Within PBEsol, K2NaH2F (Cm) is found to have a formation energy of -1.01 eV/atom.

Al1 Cu1 In1 Li1 Te4 (I-4, No. 82) was studied in HSE12, where its elastic constant C33 equals 57.29 GPa, its elastic constant C44 equals 23.28 GPa, its highest zone-centre vibration of the computed cell equals 353.4 cm⁻¹, its energy of mixing from Cu2InAlTe4 and Li2InAlTe4 in the I-4 structure equals 7.751 meV/atom, its Poisson's ratio (Hill average) equals 0.296 and its longitudinal speed of sound in a polycrystal equals 3.527 km/s.

B4PAsSb2 (Pmm2) (at 4 GPa) was studied in PET-MAD-S 1.6 (machine-learned potential), where its lowest optical phonon at the zone centre (negative if imaginary) equals 113.3 cm⁻¹.

Within LDA, In2 P4 Sn1 Zn1 (I-42m, No. 121) is found to have a theoretical band gap of 0.68 eV.

Within r2SCAN, Au3 K1 Na2 P1 Sb1 (R3m, No. 160) (+1.6% biaxial strain in the (0001) plane) is found to have a lowest optical phonon at the zone centre (negative if imaginary) of 30.71 cm⁻¹.

Within LDA, Al2 Mg1 Te4 (P-42m, No. 111) is found to have a theoretical band gap of 1.43 eV.

As1 Ba1 Lu1 O6 Sr1 (F-43m, No. 216) was studied in MACE-MPA-0 (machine-learned potential), where its bulk modulus equals 142 GPa.

Within rMS-RPBEl, Al1 Au1 S1 Se1 (P-1, No. 2) is found to have a hole mass (harmonic mean over directions) of 0.409 m_e and an energy of mixing from AuAlS2 and AuAlSe2 in the C2/c structure of 16.45 meV/atom.

Within r2SCAN+D3(BJ)-ATM, Br4 Cs2 F2 Se1 (I4/mmm, No. 139) is found to have a hole mass (harmonic mean over directions) of 1.327 m_e and a highest zone-centre vibration of the computed cell of 448.0 cm⁻¹.

Within HSE06, Si4 Ta1 Ti1 (C2/m, No. 12) (on the lattice of ZrTiSi4) is found to have a density of states within about 0.2 eV of the Fermi level of 0.323 states/eV per atom.

Within PBEsol, Ba1 Hf1 P2 (R-3m, No. 166) is found to have a volume of 23.5 Å³/atom.

Within MVS, Au3 Ta1 Te4 (P-43m, No. 215) is found to have a hole mass (harmonic mean over directions) of 0.376 m_e.

Na1 Sc1 Te2 (P-421m, No. 113) was studied in r2SCAN, where its lowest optical phonon at the zone centre (negative if imaginary) equals -61.46 cm⁻¹.

CsKPbF6 (P3m1) (-3% biaxial strain in the (0001) plane) was studied in DD-RSH-CAM, where its theoretical band gap equals 9.13 eV.

Be1 Cd3 S2 Te2 (P3m1, No. 156) (at 6 GPa) was studied in HSE06, where its theoretical band gap equals 0.98 eV.

Within mBEEF, Bi1 Co1 S1 (Pmn21, No. 31) is found to have a volume of 18.0 Å³/atom.